First-principles data

compound & symmetry & method & result & observed \\
\hline
IrCdSr$_2$O$_6$ & P2$_1$/c, no. 14 & r²SCAN & crystallographic density D$_x$ 7.05 g/cm³; energy relative to the most stable decomposition products -28 meV per atom; cohesive energy 4.82 eV per atom & - \\
ScSr$_2$SbO$_6$ & P2$_1$/c, no. 14 & r²SCAN & crystallographic density D$_x$ 5.58 g/cm³; energy relative to the most stable decomposition products -94 meV per atom; cohesive energy 5.69 eV per atom & ScSr2SbO6 (tetragonal): density 5.49 g/cm³ \\
Zn3Te2Se & Cc & r²SCAN+rVV10 & crystallographic density D$_x$ 5.62 g/cm³; energy relative to the most stable decomposition products 13 meV per atom; cohesive energy 2.75 eV per atom & - \\
Ho6CoTe2 & Amm2 & r²SCAN & crystallographic density D$_x$ 9.30 g/cm³; energy relative to the most stable decomposition products 18 meV per atom; DOS at the Fermi level 0.78 per eV per atom & - \\